Computed values

cubic In2O3, (Al_In + Ga_In) complex, charge +1, spin 1/2, on the In site with 6 O at a mean 2.18 Å and the In site with 6 O at a mean 2.19 Å, about C1 symmetry, nucleus: In with 6 O at 2.12 to 2.35 Å, 2.35 Å from the atom with the most spin | HSE06 hybrid DFT (remark: the isotropic part lacks core polarization) | ¹¹⁵In HFC tensor principal value closest to zero -33.5 MHz | intermediate-magnitude principal value of the ¹¹⁵In hyperfine tensor -35.0 MHz | principal ¹¹⁵In hyperfine coupling constant of largest magnitude -40.5 MHz